Substitutional As on the O site (As_O) in monoclinic Ga2O3 (three-coordinate oxygen site bonded to two tetrahedral gallium atoms, defect charge +1, 1 × 10²⁰ defects per cm³, scattering by free carriers excluded, orientationally averaged) was studied in r2SCAN + T-matrix and Boltzmann transport (remark: this method missed its lab check on dopants that give free carriers; the defect's scattering is probably a little low; probably a little high, from the phonon mesh), where its reduction of the lattice thermal conductivity at 300 K equals 25 % and its added thermal resistivity at 300 K equals 18 m K/kW.